DFT results

Be on Ga's site next to a vacancy of As in CuAu-I ordered InGaAs2 (space group P-4m2) (an ordered alloy, in its lowest form at each charge) was studied in HSE06 (remark: not checked against measurements), where its lowest eigenvalue of the elastic dipole tensor in charge state +2, with the Fermi level at the VBM (positive for lattice expansion) equals 1.3 eV, its intermediate principal value of the elastic dipole tensor (positive = expansive) for charge state +2, Fermi level at the VBM equals 3.0 eV and its P_max(q = +2, E_F = E_VBM), largest eigenvalue of the elastic dipole tensor (positive = expansion) equals 10.8 eV. P_{Si}-Ti_{Si} in beta-Si₃N₄ (lowest formation energy configuration for each q) was studied in HSE06 (remark: not checked against measurements), where its lowest eigenvalue of the elastic dipole tensor in charge state +1, with the Fermi level at the VBM (positive for lattice expansion) equals 2.3 eV, its intermediate principal value of the elastic dipole tensor (positive = expansive) for charge state +1, Fermi level at the VBM equals 5.3 eV and its P_max(q = +1, E_F = E_VBM), largest eigenvalue of the elastic dipole tensor (positive = expansion) equals 10.0 eV. La_{Hf}-Y_{Hf} in polar orthorhombic HfO₂ (space group Pca2₁) (lowest formation energy configuration for each q) was studied in HSE06 (remark: not checked against measurements), where its lowest principal value of the force dipole tensor at defect charge q = 0 (positive when it dilates the crystal) equals 22.2 eV, its intermediate principal elastic dipole component, charge 0 (sign convention: positive = expansive) equals 27.0 eV and its largest principal value of the elastic dipole tensor in charge state 0 (positive for lattice expansion) equals 35.6 eV. Within r2SCAN, La_{Ca}-La_{Ca} in cubic CaF₂ (lowest formation energy configuration for each q) (remark: the pair may not be bound; not checked against measurements) is found to have a lowest eigenvalue of the elastic dipole tensor in charge state +2, with the Fermi level at the VBM (positive for lattice expansion) of 13.3 eV, an intermediate principal value of the elastic dipole tensor (positive = expansive) for charge state +2, Fermi level at the VBM of 13.5 eV and a P_max(q = +2, E_F = E_VBM), largest eigenvalue of the elastic dipole tensor (positive = expansion) of 13.7 eV. Interstitial W in wurtzite BeO (space group P63mc) (in the lowest form on its migration path) was studied in PBEsol (remark: a rival form or path lies close; the supercell may bias an open shell's anisotropy; not checked against measurements), where its lowest eigenvalue of the elastic dipole tensor in charge state +2, with the Fermi level at the VBM (positive for lattice expansion) equals 22.7 eV, its intermediate principal value of the elastic dipole tensor (positive = expansive) for charge state +2, Fermi level at the VBM equals 31.4 eV and its P_max(q = +2, E_F = E_VBM), largest eigenvalue of the elastic dipole tensor (positive = expansion) equals 35.9 eV. Be_{Al}-V_{Al} in θ-Al₂O₃ (lowest-energy structure on the migration pathway) was studied in HSE06 (remark: the pair may not be bound; a rival form or path lies close; not checked against measurements), where its lowest eigenvalue of the elastic dipole tensor in charge state -4, with the Fermi level at the VBM (positive for lattice expansion) equals -20.2 eV, its intermediate principal value of the elastic dipole tensor (positive = expansive) for charge state -4, Fermi level at the VBM equals -1.6 eV and its P_max(q = -4, E_F = E_VBM), largest eigenvalue of the elastic dipole tensor (positive = expansion) equals 9.3 eV. Within HSE06, Be_{Ga}-C_{O} in beta-Ga₂O₃ (space group C2/m) (lowest formation energy configuration for each q) (remark: the pair may not be bound; not checked against measurements) is found to have a lowest eigenvalue of the elastic dipole tensor in charge state -1, with the Fermi level at the VBM (positive for lattice expansion) of -13.6 eV, an intermediate principal value of the elastic dipole tensor (positive = expansive) for charge state -1, Fermi level at the VBM of 2.5 eV and a P_max(q = -1, E_F = E_VBM), largest eigenvalue of the elastic dipole tensor (positive = expansion) of 4.4 eV. Within r2SCAN, Sc_{Hf}-Y_{Hf} in ordered Hf₀.₅Zr₀.₅O₂ (space group Pc) (ordered alloy, lowest-energy configuration for each charge state) (remark: not checked against measurements) is found to have a lowest principal value of the force dipole tensor at defect charge q = 0 (positive when it dilates the crystal) of 9.5 eV, an intermediate principal elastic dipole component, charge 0 (sign convention: positive = expansive) of 17.6 eV and a largest principal value of the elastic dipole tensor in charge state 0 (positive for lattice expansion) of 23.8 eV. Within HSE06, Mn_{Ga}-Sn_{Ga} in wurtzite GaN (lowest formation energy configuration for each q) (remark: the pair may not be bound; not checked against measurements) is found to have a lowest eigenvalue of the elastic dipole tensor in charge state +2, with the Fermi level at the VBM (positive for lattice expansion) of 3.4 eV, an intermediate principal value of the elastic dipole tensor (positive = expansive) for charge state +2, Fermi level at the VBM of 9.3 eV and a P_max(q = +2, E_F = E_VBM), largest eigenvalue of the elastic dipole tensor (positive = expansion) of 14.2 eV. Within HSEsol, Al_{Si}-As_{Si} in quartz (SiO₂) (space group P3₂21) (lowest formation energy configuration for each q) (remark: the supercell may bias an open shell's anisotropy; not checked against measurements) is found to have a lowest eigenvalue of the elastic dipole tensor in charge state +1, with the Fermi level at the VBM (positive for lattice expansion) of -1.5 eV, an intermediate principal value of the elastic dipole tensor (positive = expansive) for charge state +1, Fermi level at the VBM of -0.4 eV and a P_max(q = +1, E_F = E_VBM), largest eigenvalue of the elastic dipole tensor (positive = expansion) of 2.5 eV. Al_{Si}-Al_{Si} in hafnon (HfSiO₄) (lowest formation energy configuration for each q) was studied in HSE06 (remark: the pair may not be bound; not checked against measurements), where its lowest eigenvalue of the elastic dipole tensor in charge state -2, with the Fermi level at the VBM (positive for lattice expansion) equals 12.3 eV, its intermediate principal value of the elastic dipole tensor (positive = expansive) for charge state -2, Fermi level at the VBM equals 12.4 eV and its P_max(q = -2, E_F = E_VBM), largest eigenvalue of the elastic dipole tensor (positive = expansion) equals 27.4 eV. Ge_{Al}-Ti_{Al} in 2H-AlN (lowest formation energy configuration for each q) was studied in HSE06 (remark: not checked against measurements), where its lowest eigenvalue of the elastic dipole tensor in charge state +1, with the Fermi level at the VBM (positive for lattice expansion) equals 3.9 eV, its intermediate principal value of the elastic dipole tensor (positive = expansive) for charge state +1, Fermi level at the VBM equals 5.8 eV and its P_max(q = +1, E_F = E_VBM), largest eigenvalue of the elastic dipole tensor (positive = expansion) equals 10.3 eV. Within PBEsol, Alᵢ in sinoite (Si₂N₂O) (lowest-energy structure on the migration pathway) (remark: not checked against measurements) is found to have a lowest eigenvalue of the elastic dipole tensor in charge state +3, with the Fermi level at the VBM (positive for lattice expansion) of -24.0 eV, an intermediate principal value of the elastic dipole tensor (positive = expansive) for charge state +3, Fermi level at the VBM of -22.2 eV and a P_max(q = +3, E_F = E_VBM), largest eigenvalue of the elastic dipole tensor (positive = expansion) of -18.9 eV. Within HSE06, Cl on O's site next to Nb on Zr's site in monoclinic ZrO2 (space group P21/c) (in its lowest form at each charge) (remark: the supercell may bias an open shell's anisotropy; not checked against measurements) is found to have a lowest principal value of the force dipole tensor at defect charge q = 0 (positive when it dilates the crystal) of -2.3 eV, an intermediate principal elastic dipole component, charge 0 (sign convention: positive = expansive) of 4.2 eV and a largest principal value of the elastic dipole tensor in charge state 0 (positive for lattice expansion) of 19.0 eV. Within r2SCAN, a vanadium interstitial defect in diamond-cubic Ge (lowest formation energy configuration for each q) is found to have a lowest eigenvalue of the elastic dipole tensor in charge state +1, with the Fermi level at the VBM (positive for lattice expansion) of 4.7 eV, an intermediate principal value of the elastic dipole tensor (positive = expansive) for charge state +1, Fermi level at the VBM of 6.0 eV and a P_max(q = +1, E_F = E_VBM), largest eigenvalue of the elastic dipole tensor (positive = expansion) of 6.0 eV. Ag_{Zn}-Hᵢ in wurtzite ZnO (space group P6₃mc) (lowest formation energy configuration for each q) was studied in HSE06 (remark: not checked against measurements), where its lowest principal value of the force dipole tensor at defect charge q = 0 (positive when it dilates the crystal) equals 11.5 eV, its intermediate principal elastic dipole component, charge 0 (sign convention: positive = expansive) equals 11.5 eV and its largest principal value of the elastic dipole tensor in charge state 0 (positive for lattice expansion) equals 11.9 eV. Interstitial Rh in zinc-blende GaAs (space group F-43m) (in its lowest form at each charge) was studied in DD-r2SCAN, where its lowest principal value of the force dipole tensor at defect charge q = 0 (positive when it dilates the crystal) equals 1.8 eV, its intermediate principal elastic dipole component, charge 0 (sign convention: positive = expansive) equals 4.2 eV and its largest principal value of the elastic dipole tensor in charge state 0 (positive for lattice expansion) equals 8.0 eV. Hfᵢ in cubic BAs (lowest-energy structure on the migration pathway) was studied in PBEsol (remark: not checked against measurements), where its lowest eigenvalue of the elastic dipole tensor in charge state +2, with the Fermi level at the VBM (positive for lattice expansion) equals 21.5 eV, its intermediate principal value of the elastic dipole tensor (positive = expansive) for charge state +2, Fermi level at the VBM equals 24.2 eV and its P_max(q = +2, E_F = E_VBM), largest eigenvalue of the elastic dipole tensor (positive = expansion) equals 24.2 eV. Ta on Sn's site next to Zn on Sn's site in rutile SnO2 (space group P42/mnm) (in its lowest form at each charge) was studied in r2SCAN (remark: not checked against measurements), where its lowest eigenvalue of the elastic dipole tensor in charge state -1, with the Fermi level at the VBM (positive for lattice expansion) equals -3.4 eV, its intermediate principal value of the elastic dipole tensor (positive = expansive) for charge state -1, Fermi level at the VBM equals -2.3 eV and its P_max(q = -1, E_F = E_VBM), largest eigenvalue of the elastic dipole tensor (positive = expansion) equals 1.3 eV. Al on Mg's site next to N on O's site in MgO (space group Fm-3m) (in its lowest form at each charge) was studied in r2SCAN (remark: the supercell may bias an open shell's anisotropy; not checked against measurements), where its lowest eigenvalue of the elastic dipole tensor in charge state +1, with the Fermi level at the VBM (positive for lattice expansion) equals -3.5 eV, its intermediate principal value of the elastic dipole tensor (positive = expansive) for charge state +1, Fermi level at the VBM equals -0.9 eV and its P_max(q = +1, E_F = E_VBM), largest eigenvalue of the elastic dipole tensor (positive = expansion) equals 2.7 eV. Within DD-r2SCAN, Al_{Si}-P_{Si} in zircon (ZrSiO₄) (lowest formation energy configuration for each q) (remark: the supercell may bias an open shell's anisotropy; not checked against measurements) is found to have a lowest eigenvalue of the elastic dipole tensor in charge state +1, with the Fermi level at the VBM (positive for lattice expansion) of 1.2 eV, an intermediate principal value of the elastic dipole tensor (positive = expansive) for charge state +1, Fermi level at the VBM of 6.3 eV and a P_max(q = +1, E_F = E_VBM), largest eigenvalue of the elastic dipole tensor (positive = expansion) of 9.3 eV. Within DD-r2SCAN, N_{O}-Si_{Al} in rhombohedral LaAlO₃ (space group R3̄c) (lowest formation energy configuration for each q) (remark: rough, as the host's stress is far from linear; not checked against measurements) is found to have a lowest principal value of the force dipole tensor at defect charge q = 0 (positive when it dilates the crystal) of -5.9 eV, an intermediate principal elastic dipole component, charge 0 (sign convention: positive = expansive) of -4.5 eV and a largest principal value of the elastic dipole tensor in charge state 0 (positive for lattice expansion) of -0.8 eV. As on Si's site next to vanadium (V, which isn't a vacancy) on Si's site in 4H-SiC (space group P63mc) (in its lowest form at each charge) was studied in DD-r2SCAN (remark: not checked against measurements), where its lowest eigenvalue of the elastic dipole tensor in charge state +1, with the Fermi level at the VBM (positive for lattice expansion) equals 2.9 eV, its intermediate principal value of the elastic dipole tensor (positive = expansive) for charge state +1, Fermi level at the VBM equals 10.1 eV and its P_max(q = +1, E_F = E_VBM), largest eigenvalue of the elastic dipole tensor (positive = expansion) equals 11.8 eV. Ptᵢ in cubic BN (space group F4̄3m) (lowest-energy structure on the migration pathway) was studied in r2SCAN (remark: not checked against measurements), where its lowest principal value of the force dipole tensor at defect charge q = 0 (positive when it dilates the crystal) equals 48.1 eV, its intermediate principal elastic dipole component, charge 0 (sign convention: positive = expansive) equals 49.3 eV and its largest principal value of the elastic dipole tensor in charge state 0 (positive for lattice expansion) equals 81.7 eV. Within HSE06, S_{Si}-Sn_{Si} in c-Si (lowest formation energy configuration for each q) is found to have a lowest principal value of the force dipole tensor at defect charge q = 0 (positive when it dilates the crystal) of 3.4 eV, an intermediate principal elastic dipole component, charge 0 (sign convention: positive = expansive) of 7.0 eV and a largest principal value of the elastic dipole tensor in charge state 0 (positive for lattice expansion) of 7.0 eV. Within HSE06, Te_{C}-V_{C} in cubic C (space group Fd3̄m) (lowest-energy structure on the migration pathway) (remark: depends on the cell's size; the same calculation in r2SCAN missed its lab check) is found to have a lowest principal value of the force dipole tensor at defect charge q = 0 (positive when it dilates the crystal) of -5.9 eV, an intermediate principal elastic dipole component, charge 0 (sign convention: positive = expansive) of 47.8 eV and a largest principal value of the elastic dipole tensor in charge state 0 (positive for lattice expansion) of 47.8 eV. Cl_{O}-N_{O} in cubic Cu₂O (space group Pn3̄m) (lowest formation energy configuration for each q) was studied in DD-r2SCAN (remark: the supercell may bias an open shell's anisotropy; not checked against measurements), where its lowest eigenvalue of the elastic dipole tensor in charge state +1, with the Fermi level at the VBM (positive for lattice expansion) equals 8.9 eV, its intermediate principal value of the elastic dipole tensor (positive = expansive) for charge state +1, Fermi level at the VBM equals 9.4 eV and its P_max(q = +1, E_F = E_VBM), largest eigenvalue of the elastic dipole tensor (positive = expansion) equals 11.3 eV. Ca on Y's site next to N on O's site in cubic Y2O3 (space group Ia-3) (in its lowest form at each charge) was studied in DD-r2SCAN (remark: the supercell may bias an open shell's anisotropy; not checked against measurements), where its lowest eigenvalue of the elastic dipole tensor in charge state -1, with the Fermi level at the VBM (positive for lattice expansion) equals 4.3 eV, its intermediate principal value of the elastic dipole tensor (positive = expansive) for charge state -1, Fermi level at the VBM equals 5.8 eV and its P_max(q = -1, E_F = E_VBM), largest eigenvalue of the elastic dipole tensor (positive = expansion) equals 8.4 eV. Si_{Al}-Si_{Al} in B3 AlAs (lowest formation energy configuration for each q) was studied in DD-r2SCAN (remark: the pair may not be bound; not checked against measurements), where its lowest eigenvalue of the elastic dipole tensor in charge state +2, with the Fermi level at the VBM (positive for lattice expansion) equals -3.9 eV, its intermediate principal value of the elastic dipole tensor (positive = expansive) for charge state +2, Fermi level at the VBM equals -3.7 eV and its P_max(q = +2, E_F = E_VBM), largest eigenvalue of the elastic dipole tensor (positive = expansion) equals -3.5 eV. Ru_{Ga} in zinc-blende GaP (space group F4̄3m) (lowest formation energy configuration for each q) was studied in DD-r2SCAN (remark: the spin is unsure; not checked against measurements), where its lowest eigenvalue of the elastic dipole tensor in charge state -1, with the Fermi level at the VBM (positive for lattice expansion) equals -6.2 eV, its intermediate principal value of the elastic dipole tensor (positive = expansive) for charge state -1, Fermi level at the VBM equals 0.4 eV and its P_max(q = -1, E_F = E_VBM), largest eigenvalue of the elastic dipole tensor (positive = expansion) equals 0.4 eV. Hf_{La}-Si_{La} in hexagonal La₂O₃ (space group P3̄m1) (lowest formation energy configuration for each q) was studied in HSE06 (remark: not checked against measurements), where its lowest eigenvalue of the elastic dipole tensor in charge state +2, with the Fermi level at the VBM (positive for lattice expansion) equals -19.7 eV, its intermediate principal value of the elastic dipole tensor (positive = expansive) for charge state +2, Fermi level at the VBM equals -15.6 eV and its P_max(q = +2, E_F = E_VBM), largest eigenvalue of the elastic dipole tensor (positive = expansion) equals 4.1 eV.